Relaxed structures from a DFT study of interstitial H in amorphous In-W-Zn oxide (In:W:Zn = 3:1:2)

They can include metastable forms and reference structures, such as a clean host or a free molecule. Learned potentials proposed many of the starting structures, and made any amorphous part.

A periodic cell (HIn30O95W10Zn20, charge +1), relaxed in r2SCAN:
156
Lattice="12.6361 0 0 0 12.6361 0 0 0 12.6361" pbc="T T T"
O 1.334 10.982 0.04
Zn 11.741 0.958 0.24
In 2.488 0.066 0.427
O 9.194 5.43 0.413
W 12.311 10.18 0.374
O 0.878 8.563 0.473
O 11.303 11.7 0.468
O 9.972 1.663 0.581
O 4.367 3.961 0.731
In 4.281 6.034 0.829
Zn 11.076 5.397 0.94
O 11.053 8.902 0.931
O 0.803 1.416 1.05
In 8.685 12.399 1.025
O 3.992 1.354 1.237
O 6.612 9.376 1.192
O 1.757 5.454 1.31
In 8.996 9.122 1.296
In 1.066 3.493 1.401
O 6.528 5.981 1.384
O 6.487 12.344 1.513
In 5.148 10.799 1.756
O 3.529 9.493 1.852
O 6.277 2.546 2.05
W 4.436 2.819 2.135
O 11.708 3.798 2.065
O 12.626 10.399 2.379
O 2.248 12.094 2.449
Zn 6.961 4.377 2.508
O 9.27 10.838 2.536
In 10.055 2.408 2.619
O 11.219 6.401 2.613
In 6.455 7.806 2.641
Zn 0.587 0.467 2.747
Zn 12.044 8.141 2.743
O 8.685 0.887 2.821
O 2.712 3.259 2.832
O 4.06 6.766 2.777
O 8.546 7.811 2.778
Zn 2.07 6.427 2.926
O 8.757 4.191 3.071
In 1.96 9.966 3.155
Zn 9.255 6.178 3.31
O 11.407 0.528 3.354
In 6.707 0.852 3.35
O 5.186 4.241 3.556
O 1.222 8 3.635
In 11.046 11.161 3.746
O 6.525 9.702 3.79
O 4.655 11.409 3.824
O 4.645 1.575 3.933
In 11.645 4.88 4.074
Zn 8.269 10.618 4.217
In 3.044 0.154 4.283
O 11.209 9.104 4.272
O 1.235 1.426 4.351
O 1.047 5.193 4.415
O 6.495 6.961 4.537
O 10.774 2.972 4.62
In 4.671 6.017 4.716
In 1.91 3.309 4.891
O 2.007 11.024 4.916
O 7.038 12.034 4.914
O 7.411 2.289 5.078
Zn 8.887 3.719 5.138
O 9.909 5.558 5.053
W 5.554 10.424 5.21
In 11.78 1.335 5.402
In 5.469 3.047 5.387
Zn 1.259 7.038 5.476
O 4.293 9.207 5.477
O 9.708 10.572 5.544
O 11.975 11.995 5.947
O 3.538 3.525 6.022
O 3.121 6.732 5.992
Zn 7.382 7.716 6.024
W 10.797 8.816 6.087
O 12.167 7.654 6.178
O 5.691 4.944 6.34
O 6.842 9.622 6.348
O 9.336 7.834 6.429
O 2.71 0.442 6.54
In 7.71 0.659 6.454
O 0.514 2.651 6.556
O 4.912 11.664 6.562
In 1.138 11.279 6.746
O 9.793 0.98 6.806
O 11.914 5 6.935
O 5.657 1.515 7.043
Zn 10.033 5.648 6.99
O 8.769 4.073 7.178
Zn 10.311 11.697 7.188
In 3.597 8.418 7.364
W 4.215 0.487 7.52
O 1.802 9.438 7.573
O 11.177 9.795 7.563
In 3.972 4.832 7.688
O 1.858 4.746 7.842
Zn 7.067 4.709 7.811
O 7.17 6.851 7.835
W 0.294 3.905 7.875
O 7.489 11.958 8.028
Zn 9.596 2.536 8.127
H 6.262 6.998 8.151
Zn 6.842 10.114 8.29
O 3.54 2.104 8.493
O 4.056 6.756 8.582
O 5.032 9.398 8.632
O 11.487 2.759 8.68
O 0.579 11.667 8.747
O 10.238 6.381 8.803
O 5.595 4.263 8.961
O 4.02 12.276 9.057
Zn 8.495 7.325 9.284
O 10.023 11.775 9.433
O 1.178 2.78 9.515
In 0.862 9.718 9.464
O 8.542 2.003 9.647
O 12.335 4.9 9.644
O 0.163 7.666 9.573
O 8.068 9.196 9.688
Zn 11.824 12.494 9.662
In 8.018 12.635 9.9
W 3 2.29 10.238
W 11.498 6.657 10.177
In 4.42 10.627 10.269
O 7.986 5.884 10.505
In 4.346 7.294 10.48
O 2.631 9.503 10.484
In 9.932 9.967 10.496
W 12.085 3.119 10.614
O 6.385 11.383 10.689
O 3.23 3.977 10.771
O 10.348 7.911 10.794
O 11.866 1.294 10.917
O 4.732 1.85 11.005
In 5.497 3.88 10.97
O 12.003 10.093 11.075
O 2.208 1.016 11.208
O 10.486 3.691 11.178
O 4.998 8.938 11.532
O 5.551 5.955 11.646
In 8.746 2.554 11.678
In 6.978 9.555 11.66
O 7.729 0.701 11.93
O 11.961 6.143 11.933
O 0.485 3.555 11.987
O 7.228 3.908 12.146
O 3.016 7.085 12.123
Zn 5.758 0.259 12.152
W 7.673 5.921 12.27
O 8.827 10.516 12.276
O 7.942 7.726 12.388
O 4.198 11.55 12.427
Zn 1.108 6.684 12.606
In 2.844 9.257 12.553

A periodic cell (HIn30O95W10Zn20, charge +1), relaxed in HSE06:
156
Lattice="12.6361 0 0 0 12.6361 0 0 0 12.6361" pbc="T T T"
O 1.361 10.956 0.016
Zn 11.715 0.943 0.217
W 12.344 10.155 0.342
In 2.485 0.044 0.441
O 9.173 5.409 0.401
O 0.891 8.545 0.427
O 11.357 11.669 0.458
O 9.942 1.635 0.584
O 4.324 3.99 0.784
In 4.372 6.048 0.85
Zn 11.078 5.369 0.921
O 11.083 8.9 0.939
In 8.611 12.409 1.025
O 0.776 1.388 1.054
O 3.938 1.393 1.239
O 6.605 9.38 1.19
O 1.568 5.421 1.327
In 9.03 9.105 1.253
In 1.025 3.451 1.388
O 6.541 5.998 1.396
O 6.458 12.357 1.547
In 5.149 10.797 1.772
O 3.524 9.51 1.869
O 6.233 2.553 2.06
O 11.668 3.749 2.057
W 4.394 2.828 2.151
O 0.035 10.382 2.338
Zn 6.939 4.369 2.524
O 9.216 10.84 2.467
O 2.262 12.088 2.461
In 10.02 2.406 2.616
O 11.225 6.359 2.6
In 6.537 7.846 2.64
O 8.601 7.812 2.749
Zn 12.067 8.092 2.725
Zn 0.603 0.455 2.758
O 8.668 0.887 2.82
O 2.677 3.269 2.838
O 3.998 6.719 2.773
Zn 2.039 6.375 2.902
O 8.739 4.178 3.085
In 1.961 9.961 3.183
Zn 9.285 6.168 3.313
O 11.438 0.451 3.412
In 6.691 0.888 3.362
O 5.157 4.244 3.568
O 1.238 7.987 3.619
In 11.01 11.101 3.555
O 6.531 9.734 3.795
O 4.635 11.395 3.844
O 4.604 1.582 3.935
In 11.65 4.837 4.042
O 11.215 9.107 4.204
Zn 8.269 10.688 4.21
In 3.029 0.139 4.301
O 1.249 1.443 4.359
O 1.028 5.178 4.431
O 6.492 6.992 4.508
O 10.784 2.93 4.602
In 4.677 6.051 4.685
In 1.928 3.322 4.896
O 1.931 11.043 4.929
O 7.015 12.061 4.911
O 9.948 5.527 5.046
O 7.356 2.296 5.079
Zn 8.892 3.691 5.147
W 5.557 10.442 5.22
In 11.852 1.345 5.383
In 5.434 3.062 5.388
O 9.802 10.655 5.436
Zn 1.27 7.04 5.458
O 4.321 9.218 5.507
O 3.145 6.734 6.001
Zn 7.39 7.751 6.001
W 10.81 8.861 6.023
O 3.527 3.516 6.06
O 12.176 7.719 6.144
O 5.672 4.973 6.304
O 9.353 7.888 6.334
O 6.865 9.658 6.332
O 12.049 12.198 6.278
In 7.647 0.667 6.474
O 0.534 2.72 6.548
O 2.725 0.415 6.565
O 4.925 11.677 6.553
O 9.67 1 6.837
In 1.169 11.294 6.823
O 11.961 5.048 6.982
Zn 10.062 5.625 6.98
O 5.631 1.52 7.059
O 8.766 4.078 7.171
Zn 10.314 11.763 7.154
In 3.612 8.425 7.379
W 4.216 0.478 7.545
O 11.138 9.835 7.496
O 1.832 9.438 7.598
In 3.968 4.902 7.652
Zn 7.057 4.739 7.763
O 7.189 6.873 7.813
W 0.319 3.93 7.892
O 1.874 4.762 7.891
Zn 9.579 2.531 8.144
H 6.295 7.044 8.142
O 7.439 11.977 8.058
Zn 6.841 10.124 8.295
O 3.522 2.049 8.528
O 4.042 6.78 8.612
O 5.04 9.401 8.629
O 11.498 2.783 8.671
O 10.248 6.388 8.789
O 5.581 4.286 8.915
O 0.666 11.61 8.861
O 4.05 12.229 9.049
Zn 8.513 7.334 9.273
O 1.18 2.789 9.52
In 0.922 9.67 9.504
O 10.02 11.77 9.477
O 0.174 7.649 9.574
O 8.53 1.994 9.674
O 12.323 4.897 9.66
O 8.072 9.196 9.695
Zn 11.847 12.435 9.667
In 8.023 12.627 9.906
W 11.5 6.655 10.16
W 2.99 2.312 10.255
In 4.439 10.594 10.28
O 8.005 5.893 10.508
In 4.325 7.278 10.511
O 2.68 9.427 10.514
In 9.93 9.962 10.497
W 12.065 3.099 10.599
O 6.387 11.366 10.709
O 3.245 3.989 10.767
O 10.359 7.915 10.762
O 11.861 1.283 10.89
In 5.519 3.882 10.905
O 4.736 1.878 10.988
O 12.009 10.056 11.077
O 10.478 3.652 11.179
O 2.231 1.061 11.255
O 5.023 8.911 11.534
O 5.576 5.938 11.636
In 8.73 2.538 11.687
In 6.987 9.543 11.659
O 7.707 0.691 11.932
O 11.933 6.143 11.905
O 0.456 3.522 11.971
Zn 5.734 0.254 12.128
O 7.22 3.907 12.113
O 3.054 7.051 12.185
W 7.673 5.913 12.253
O 8.829 10.496 12.266
O 7.939 7.709 12.393
O 4.201 11.55 12.44
Zn 1.111 6.657 12.585
In 2.864 9.227 12.585

A periodic cell (HIn30O95W10Zn20, charge +1), relaxed in r2SCAN:
156
Lattice="12.6361 0 0 0 12.6361 0 0 0 12.6361" pbc="T T T"
O 1.427 10.889 0.028
Zn 11.771 0.89 0.211
W 12.363 10.064 0.309
In 2.51 0.006 0.411
O 9.243 5.413 0.402
O 0.896 8.465 0.394
O 9.97 1.558 0.525
O 11.463 11.637 0.49
O 4.37 3.955 0.725
O 11.013 8.883 0.713
In 4.365 6.037 0.796
Zn 11.13 5.405 0.928
O 0.838 1.387 1.016
In 8.669 12.376 1.01
O 4.042 1.323 1.195
O 6.682 9.365 1.204
O 1.766 5.408 1.31
In 9.025 9.127 1.296
In 1.089 3.457 1.366
O 6.568 5.952 1.365
O 6.499 12.339 1.524
In 5.184 10.771 1.704
O 3.577 9.461 1.804
O 6.293 2.515 2.014
O 11.726 3.766 2.03
W 4.45 2.809 2.117
O 0.017 10.13 2.369
O 2.247 12.04 2.434
Zn 7 4.331 2.467
O 9.356 10.827 2.538
In 10.101 2.349 2.581
O 11.302 6.397 2.606
In 6.528 7.776 2.639
Zn 0.632 0.505 2.74
O 8.61 7.76 2.73
O 8.69 0.873 2.798
O 2.728 3.194 2.821
O 4.094 6.735 2.752
Zn 2.104 6.352 2.934
Zn 12.118 8.112 2.893
O 8.797 4.152 3.026
In 2.03 9.9 3.139
O 11.427 0.517 3.268
In 6.719 0.825 3.349
Zn 9.315 6.135 3.271
O 5.2 4.198 3.526
O 1.314 7.936 3.691
In 11.187 11.117 3.708
O 6.663 9.643 3.848
O 4.737 11.341 3.803
O 4.679 1.529 3.911
In 11.689 4.817 4.047
Zn 8.38 10.635 4.226
In 3.102 0.083 4.258
O 11.152 9.084 4.32
O 1.297 1.346 4.362
O 1.083 5.128 4.422
O 6.552 6.927 4.531
O 10.802 2.909 4.592
In 4.715 6.003 4.684
In 1.92 3.232 4.902
O 2.164 10.923 4.91
O 7.098 12.011 4.908
O 7.431 2.287 5.047
O 9.955 5.51 5.009
Zn 8.93 3.69 5.091
W 5.638 10.367 5.214
In 11.716 1.217 5.411
In 5.475 3.006 5.368
Zn 1.281 7.008 5.519
O 4.384 9.133 5.456
O 9.66 10.475 5.68
O 12.058 11.823 5.656
O 3.553 3.42 6.038
O 3.159 6.662 5.985
Zn 7.411 7.707 6.035
O 12.197 7.692 6.211
W 10.779 8.816 6.161
O 5.699 4.904 6.296
In 7.747 0.682 6.412
O 6.858 9.592 6.437
O 2.76 0.385 6.519
O 0.475 2.559 6.538
O 9.371 7.736 6.473
O 4.983 11.614 6.57
In 1.142 11.198 6.656
O 9.87 0.915 6.777
O 11.935 4.953 6.896
Zn 10.058 5.625 6.948
O 5.72 1.453 7.039
O 8.806 4.026 7.143
In 3.639 8.364 7.34
Zn 9.873 11.545 7.397
W 4.253 0.432 7.505
O 1.829 9.368 7.511
In 3.983 4.801 7.651
O 11.113 9.752 7.683
W 0.292 3.842 7.838
O 1.865 4.657 7.787
Zn 7.094 4.661 7.753
O 7.194 6.784 7.82
O 7.823 11.867 7.924
Zn 9.623 2.487 8.1
H 6.295 6.942 8.154
Zn 6.865 10.082 8.401
O 3.608 2.047 8.498
O 4.014 6.691 8.578
O 11.502 2.697 8.673
O 5.042 9.263 8.695
O 0.612 11.617 8.652
O 10.3 6.308 8.787
O 5.627 4.23 8.906
O 4.049 12.213 9.033
Zn 8.563 7.244 9.231
In 0.911 9.665 9.398
O 1.215 2.699 9.481
O 0.237 7.596 9.543
O 10.049 11.754 9.528
O 8.557 1.949 9.618
O 12.375 4.816 9.613
Zn 11.879 12.425 9.616
O 8.18 9.085 9.679
In 8.028 12.59 9.904
W 11.561 6.6 10.149
W 2.994 2.277 10.207
In 4.448 10.616 10.298
O 6.518 11.146 10.342
In 4.402 7.338 10.425
O 2.675 9.45 10.447
O 8.07 5.825 10.486
In 9.992 9.901 10.509
W 12.099 3.057 10.598
O 3.252 3.97 10.714
O 10.442 7.853 10.784
O 11.926 1.226 10.886
In 5.517 3.892 10.917
O 4.764 1.884 11.027
O 12.08 10.073 11.005
O 2.282 0.971 11.197
O 10.508 3.603 11.19
O 5.612 5.961 11.595
O 5.026 8.936 11.588
In 7.031 9.504 11.624
In 8.732 2.498 11.656
O 7.627 0.67 11.905
O 0.531 3.5 11.945
O 12.021 6.055 11.898
O 7.247 3.886 12.127
O 3.07 7.027 12.084
W 7.728 5.89 12.24
Zn 5.658 0.524 12.329
O 8.834 10.529 12.265
O 7.973 7.698 12.358
O 4.318 11.599 12.369
Zn 1.172 6.586 12.548
In 2.857 9.173 12.524

A periodic cell (HIn30O95W10Zn20, charge +1), relaxed in HSE06:
156
Lattice="12.6361 0 0 0 12.6361 0 0 0 12.6361" pbc="T T T"
O 1.439 10.886 0.034
Zn 11.756 0.895 0.204
W 12.383 10.073 0.322
O 9.223 5.396 0.387
O 0.912 8.471 0.385
In 2.514 12.634 0.428
O 9.951 1.55 0.534
O 11.487 11.629 0.462
O 11.047 8.887 0.74
O 4.326 3.971 0.778
In 4.411 6.036 0.814
Zn 11.126 5.383 0.912
O 0.826 1.375 1.025
In 8.638 12.387 1.024
O 4.004 1.347 1.213
O 6.681 9.366 1.2
O 1.64 5.387 1.32
In 9.059 9.143 1.291
In 1.062 3.431 1.363
O 6.573 5.959 1.373
O 6.486 12.343 1.542
In 5.192 10.766 1.715
O 3.573 9.481 1.81
O 6.254 2.521 2.024
O 11.702 3.733 2.029
W 4.416 2.813 2.14
O 0.031 10.164 2.361
O 2.25 12.043 2.446
Zn 6.985 4.321 2.482
O 9.354 10.852 2.51
In 10.086 2.339 2.591
O 11.304 6.369 2.592
In 6.59 7.797 2.628
O 8.649 7.77 2.712
Zn 0.631 0.506 2.756
O 8.66 0.893 2.796
O 2.7 3.196 2.837
O 4.04 6.688 2.75
Zn 2.076 6.318 2.921
Zn 12.12 8.098 2.859
O 8.785 4.15 3.043
In 2.023 9.901 3.142
O 11.421 0.502 3.285
Zn 9.34 6.133 3.272
In 6.697 0.847 3.351
O 5.179 4.192 3.544
O 1.309 7.932 3.671
In 11.171 11.119 3.726
O 6.645 9.658 3.84
O 4.729 11.339 3.814
O 4.652 1.532 3.921
In 11.691 4.789 4.018
Zn 8.353 10.667 4.188
In 3.09 0.072 4.267
O 11.16 9.082 4.278
O 1.302 1.348 4.381
O 1.065 5.109 4.439
O 6.541 6.945 4.5
O 10.804 2.892 4.585
In 4.715 6.018 4.661
In 1.921 3.228 4.918
O 2.153 10.914 4.912
O 7.079 12.029 4.898
O 9.993 5.496 5.006
O 7.397 2.287 5.066
Zn 8.934 3.682 5.094
W 5.634 10.38 5.215
In 11.723 1.218 5.413
In 5.451 3.01 5.378
Zn 1.29 7.011 5.499
O 4.401 9.149 5.484
O 9.695 10.517 5.585
O 12.085 11.842 5.668
O 3.181 6.671 5.995
Zn 7.408 7.728 6.009
O 3.544 3.429 6.056
W 10.778 8.831 6.11
O 12.202 7.742 6.2
O 5.686 4.922 6.271
In 7.731 0.677 6.407
O 9.379 7.76 6.402
O 6.876 9.617 6.409
O 2.771 0.362 6.538
O 0.466 2.579 6.545
O 4.994 11.62 6.562
In 1.143 11.182 6.667
O 9.848 0.919 6.768
O 11.972 4.973 6.939
Zn 10.082 5.605 6.943
O 5.704 1.443 7.053
O 8.805 4.027 7.141
In 3.649 8.38 7.361
Zn 9.87 11.546 7.362
W 4.254 0.418 7.517
O 1.85 9.378 7.541
In 3.978 4.862 7.62
O 11.051 9.783 7.619
Zn 7.085 4.688 7.72
O 1.878 4.645 7.815
O 7.211 6.804 7.802
W 0.309 3.845 7.855
O 7.837 11.872 7.921
Zn 9.62 2.482 8.108
H 6.327 6.984 8.148
Zn 6.879 10.085 8.395
O 3.595 2 8.528
O 3.997 6.718 8.606
O 11.513 2.705 8.676
O 5.058 9.282 8.678
O 0.602 11.578 8.66
O 10.315 6.32 8.78
O 5.61 4.257 8.874
O 4.078 12.175 9.023
Zn 8.578 7.255 9.227
In 0.95 9.664 9.432
O 1.218 2.704 9.495
O 0.243 7.597 9.548
O 8.56 1.925 9.631
O 12.37 4.81 9.622
O 10.047 11.736 9.552
Zn 11.877 12.4 9.631
O 8.195 9.091 9.691
In 8.045 12.571 9.905
W 11.569 6.608 10.139
W 2.991 2.284 10.219
In 4.476 10.592 10.3
O 6.534 11.143 10.363
O 8.071 5.838 10.489
In 4.393 7.306 10.46
O 2.701 9.443 10.476
In 10.002 9.901 10.53
W 12.089 3.053 10.595
O 3.266 3.964 10.715
O 10.46 7.857 10.77
O 11.929 1.229 10.876
In 5.537 3.881 10.866
O 4.774 1.899 11.02
O 12.095 10.058 11.021
O 2.305 0.997 11.229
O 10.503 3.573 11.189
O 5.619 5.931 11.598
O 5.052 8.913 11.568
In 7.047 9.49 11.623
In 8.725 2.478 11.657
O 7.635 0.65 11.908
O 0.507 3.483 11.942
O 12.01 6.056 11.873
O 7.248 3.879 12.089
O 3.098 7.018 12.131
W 7.723 5.882 12.229
Zn 5.657 0.512 12.308
O 8.841 10.507 12.27
O 7.962 7.677 12.366
O 4.322 11.595 12.381
Zn 1.172 6.588 12.55
In 2.869 9.167 12.541

A periodic cell (HIn30O95W10Zn20, charge +1), relaxed in r2SCAN:
156
Lattice="12.6361 0 0 0 12.6361 0 0 0 12.6361" pbc="T T T"
O 2.934 6.948 0.07
Zn 11.781 0.833 0.244
In 2.598 0.034 0.425
W 12.36 10.336 0.369
O 9.601 5.433 0.456
In 4.813 6.21 0.545
O 10.977 11.676 0.496
O 10.037 1.662 0.62
O 1.052 9.071 0.613
O 4.383 4.16 0.781
O 0.78 1.338 1.134
O 3.962 1.491 1.085
Zn 11.617 5.511 1.059
O 11.194 8.909 1.083
O 6.448 9.141 1.148
In 8.886 12.263 1.087
O 1.14 5.379 1.338
O 6.832 5.934 1.325
In 9.142 8.993 1.321
In 0.963 3.33 1.603
O 6.504 12.168 1.622
O 3.526 9.443 1.841
O 6.261 2.501 1.958
In 5.2 10.626 2.017
W 4.424 2.895 2.055
Zn 2.281 6.843 2.062
O 11.663 3.734 2.259
Zn 7.011 4.261 2.398
O 12.625 10.805 2.379
O 2.407 12.055 2.412
O 4.353 6.801 2.571
O 9.238 10.698 2.599
Zn 0.545 0.233 2.734
In 10.062 2.37 2.664
Zn 12.043 8.076 2.736
O 8.677 0.844 2.805
O 11.151 6.382 2.751
In 6.419 7.787 2.754
O 2.744 3.264 2.862
O 8.524 7.912 3.008
O 8.746 4.162 3.078
In 1.895 9.991 3.052
In 6.714 0.858 3.304
Zn 9.23 6.145 3.307
O 11.347 0.555 3.402
O 1.306 7.922 3.366
O 5.244 4.202 3.511
O 6.442 9.771 3.769
In 10.947 11.19 3.807
O 4.66 1.537 3.861
O 4.593 11.369 3.983
In 11.536 4.812 4.207
Zn 8.335 9.892 4.176
In 3.014 0.132 4.303
O 1.216 1.338 4.313
O 11.369 9.149 4.268
O 0.908 4.982 4.536
In 4.606 5.937 4.534
O 10.635 2.918 4.743
O 6.231 7.213 4.762
In 1.867 3.207 4.916
O 1.912 10.989 4.869
O 6.981 12.086 5
O 7.363 2.256 5.1
O 9.749 5.516 5.101
Zn 1.268 6.836 5.114
Zn 8.799 3.693 5.173
H 5.039 8.376 5.189
In 5.415 2.991 5.347
In 11.709 1.304 5.421
W 5.704 10.733 5.375
O 4.445 9.112 5.5
O 9.655 10.422 5.515
O 3.1 6.62 5.846
O 12.178 7.479 6.01
W 10.86 8.702 6.038
O 11.865 11.962 5.95
O 3.501 3.345 6.08
O 5.615 4.926 6.214
Zn 7.289 7.666 6.306
O 6.901 9.642 6.342
O 9.324 7.822 6.406
In 7.669 0.712 6.549
O 2.663 0.368 6.594
O 0.48 2.504 6.592
In 1.059 11.261 6.711
O 4.844 11.634 6.672
O 9.72 0.926 6.911
O 11.775 4.827 6.894
Zn 9.959 5.609 7.022
O 5.573 1.46 7.077
O 8.655 4.056 7.24
Zn 10.225 11.601 7.157
In 3.501 8.397 7.267
In 3.827 4.998 7.474
O 11.31 9.695 7.461
O 1.857 9.544 7.626
W 4.031 0.717 7.706
Zn 6.978 4.905 7.67
O 1.75 4.681 7.77
W 0.206 3.806 7.851
O 7.478 11.909 8.043
O 7.04 6.895 8.111
Zn 9.479 2.538 8.208
Zn 6.934 10.05 8.324
O 3.373 2.196 8.593
O 3.749 6.793 8.556
O 5.117 9.262 8.601
O 11.387 2.684 8.683
O 10.374 6.475 8.712
O 0.505 11.683 8.72
O 5.476 4.533 8.862
O 4.08 12.314 9.119
Zn 8.633 7.254 9.223
O 9.974 11.661 9.437
O 1.07 2.789 9.511
O 0.279 7.708 9.494
In 0.872 9.779 9.502
O 12.279 4.847 9.622
In 5.429 7.271 9.618
Zn 11.74 12.473 9.64
O 8.352 1.971 9.709
O 8.081 9.091 9.733
In 8.01 12.542 9.927
W 11.639 6.684 10.13
In 4.45 10.539 10.221
W 2.846 2.66 10.414
O 8.387 5.781 10.549
W 11.956 3.082 10.619
O 2.564 9.787 10.636
In 9.913 9.894 10.596
In 5.926 3.991 10.739
O 6.418 11.23 10.71
O 10.456 7.854 10.82
O 11.776 1.253 10.917
O 4.618 2.412 10.866
O 2.688 4.33 11.035
O 10.341 3.658 11.062
O 11.971 10.073 11.11
O 5.03 8.656 11.295
O 2.239 1.374 11.421
O 5.894 6.031 11.38
In 6.958 9.38 11.73
In 8.781 2.389 11.762
O 12.252 6.183 11.818
O 7.804 0.515 12.005
O 0.269 3.507 12.07
Zn 1.566 5.617 12.069
O 7.41 3.91 12.194
W 8.092 5.847 12.307
O 8.765 10.36 12.337
O 8.179 7.671 12.442
O 4.238 11.465 12.397
Zn 5.97 12.448 12.359
In 3.067 9.043 12.483
O 0.945 11.576 12.489

A periodic cell (HIn30O95W10Zn20, charge +1), relaxed in HSE06:
156
Lattice="12.6361 0 0 0 12.6361 0 0 0 12.6361" pbc="T T T"
O 2.962 6.958 0.091
Zn 11.788 0.834 0.217
W 12.373 10.323 0.345
In 2.602 0.033 0.426
O 9.584 5.42 0.438
In 4.829 6.192 0.544
O 1.038 9.056 0.539
O 10.989 11.67 0.49
O 10.043 1.662 0.616
O 4.37 4.16 0.827
Zn 11.618 5.483 1.036
O 0.791 1.354 1.11
O 3.926 1.513 1.107
O 11.199 8.93 1.093
In 8.916 12.257 1.062
O 6.345 9.104 1.156
O 1.146 5.372 1.327
O 6.824 5.866 1.277
In 9.159 8.959 1.366
In 0.971 3.334 1.581
O 6.455 12.153 1.667
O 3.479 9.473 1.842
O 6.237 2.48 1.971
W 4.412 2.895 2.077
Zn 2.304 6.841 2.064
In 5.173 10.611 2.05
O 11.677 3.7 2.26
Zn 7.021 4.227 2.373
O 0.02 10.786 2.357
O 2.415 12.072 2.423
O 4.391 6.8 2.575
O 9.233 10.708 2.577
Zn 0.577 0.234 2.688
In 10.069 2.339 2.66
O 11.18 6.348 2.733
Zn 12.056 8.048 2.717
O 8.677 0.816 2.785
In 6.434 7.813 2.79
O 2.735 3.284 2.867
O 8.497 7.749 2.873
O 8.746 4.086 3.089
In 1.888 10.004 3.078
In 6.718 0.86 3.31
Zn 9.257 6.063 3.274
O 11.386 0.531 3.361
O 1.317 7.93 3.355
O 5.239 4.194 3.52
In 10.976 11.176 3.713
O 6.429 9.787 3.775
O 4.642 1.536 3.871
O 4.557 11.349 4.019
In 11.552 4.78 4.181
O 11.356 9.157 4.218
Zn 8.22 10.397 4.22
In 3.008 0.141 4.311
O 1.245 1.391 4.29
O 0.905 4.991 4.54
In 4.624 5.941 4.531
O 10.679 2.87 4.733
O 6.183 7.273 4.801
In 1.913 3.257 4.911
O 1.894 11.008 4.88
O 6.989 12.03 4.982
O 7.338 2.204 5.112
O 9.79 5.472 5.088
Zn 1.274 6.843 5.109
Zn 8.834 3.629 5.191
H 5.096 8.335 5.222
In 11.894 1.334 5.313
In 5.421 2.989 5.341
W 5.631 10.685 5.405
O 4.472 9.074 5.531
O 9.707 10.528 5.451
O 3.111 6.619 5.839
O 12.176 7.535 5.995
W 10.862 8.74 5.98
O 11.943 12.059 5.972
O 3.521 3.342 6.093
O 5.626 4.925 6.184
Zn 7.321 7.714 6.305
O 9.337 7.871 6.338
O 6.889 9.681 6.363
O 2.661 0.364 6.608
In 7.59 0.658 6.581
O 0.532 2.56 6.582
In 1.064 11.249 6.742
O 4.837 11.647 6.661
O 11.841 4.87 6.919
O 9.593 0.896 6.999
Zn 9.995 5.577 7.013
Zn 10.275 11.682 7.023
O 5.534 1.459 7.085
O 8.671 4.047 7.229
In 3.491 8.367 7.292
O 11.299 9.761 7.373
In 3.862 4.989 7.471
Zn 6.997 4.926 7.637
O 1.872 9.535 7.636
W 4.004 0.737 7.726
O 1.789 4.684 7.812
W 0.242 3.826 7.861
O 7.045 6.91 8.107
O 7.349 11.927 8.118
Zn 9.465 2.517 8.233
Zn 6.922 10.05 8.368
O 3.345 2.186 8.615
O 3.798 6.772 8.55
O 5.091 9.265 8.613
O 11.406 2.717 8.659
O 10.371 6.476 8.705
O 0.484 11.636 8.746
O 5.506 4.468 8.808
O 4.069 12.301 9.101
Zn 8.629 7.247 9.246
O 1.068 2.81 9.52
O 0.264 7.715 9.483
In 0.899 9.763 9.521
O 12.275 4.861 9.625
In 5.445 7.301 9.625
O 9.92 11.652 9.59
O 8.322 1.97 9.745
Zn 11.704 12.396 9.685
O 8.052 9.076 9.778
In 7.992 12.545 9.955
W 11.636 6.687 10.112
In 4.457 10.55 10.238
W 2.839 2.688 10.436
W 11.944 3.075 10.599
O 8.358 5.762 10.552
O 2.58 9.779 10.645
In 5.98 3.995 10.68
In 9.875 9.874 10.661
O 4.605 2.48 10.849
O 10.453 7.848 10.802
O 6.412 11.217 10.768
O 11.784 1.256 10.887
O 10.33 3.631 11.024
O 2.653 4.336 11.065
O 11.961 10.07 11.115
O 5.027 8.661 11.289
O 2.258 1.398 11.433
O 5.867 6.018 11.353
In 8.778 2.379 11.772
O 12.246 6.202 11.795
In 6.939 9.366 11.777
O 7.812 0.501 12.038
O 0.219 3.504 12.059
Zn 1.565 5.664 12.07
O 7.409 3.892 12.164
W 8.078 5.838 12.307
O 8.151 7.649 12.446
O 8.745 10.314 12.403
O 4.215 11.473 12.394
Zn 5.973 12.426 12.401
In 3.085 9.042 12.488
O 0.944 11.577 12.504
